ordered W0.5Mo0.5O3 (space group P4cc) / DFT (PBEsol) (remark: doubtful) / directional harmonic mean hole mass ⟨1/mh*⟩⁻¹: 1.810 m_0
Nb2Ta2Li2AgKO12 (space group R3) / DFT (PBE) / directional harmonic mean hole mass ⟨1/mh*⟩⁻¹: 2.225 m_0
Hg2GeO4 (space group Fddd), 2D slab, layer count 2 / PBE+D3(BJ) (remark: doubtful) / directional harmonic mean hole mass ⟨1/mh*⟩⁻¹: 1.641 m_0
AlGaZn3N4 (space group Cc) / DFT-LDA / directional harmonic mean hole mass ⟨1/mh*⟩⁻¹: 1.051 m_0
Y3TlZnAs2P2 (space group Cmm2) / DFT (PBE) (remark: doubtful) / directional harmonic mean hole mass ⟨1/mh*⟩⁻¹: 0.823 m_0
AlGaSeS2 (space group Cm) / rev-vdW-DF2 (remark: doubtful) / directional harmonic mean hole mass ⟨1/mh*⟩⁻¹: 0.892 m_0
Rb2SBr3I3 (space group R3m) / DFT (r2SCAN) / directional harmonic mean hole mass ⟨1/mh*⟩⁻¹: 0.900 m_0
ordered WS0.5Se1.5 (space group Pmc21) / r2SCAN+D3(BJ) / directional harmonic mean hole mass ⟨1/mh*⟩⁻¹: 0.778 m_0
Cd2Mg5Hg3S8TeSe (space group Pm) / TASK / directional harmonic mean hole mass ⟨1/mh*⟩⁻¹: 0.476 m_0
ordered Mg0.8Zn0.2O (space group I4/mmm) / DFT (PBEsol) / directional harmonic mean hole mass ⟨1/mh*⟩⁻¹: 0.828 m_0 / shear modulus (VRH average): 113.5 GPa / modulus of elasticity (Hill average): 277.3 GPa / elastic tensor component C11: 328.3 GPa / elastic tensor component C12: 63.86 GPa
Pb2HfSi3N8 (space group Pm) / DFT (PBEsol) (remark: doubtful) / directional harmonic mean hole mass ⟨1/mh*⟩⁻¹: 1.287 m_0
AgYF4 (space group R-3m) / DFT-LDA (remark: doubtful) / directional harmonic mean hole mass ⟨1/mh*⟩⁻¹: 4.149 m_0